Simulation summary

Ni at the Σ5 (001) twist grain boundary in bcc Mo, 1.01 solute atoms per nm² | RPBE (remark: the same calculation in r2SCAN missed its lab check) | lowest segregation energy E$_{seg}$,min with respect to the most stable solute site in bulk Mo (negative if bound) -1.10 eV
N diffusion along the coincidence interface of Mo(001) with TiN(001), matched at 8:9 surface cells, rotated by 45°, TiN strained by -0.7% and -0.7% | RPBE (remark: the same calculation in r2SCAN missed its lab check; an idealized interface) | segregation energy relative to the most stable site in bulk Mo (negative = favourable) -1.81 eV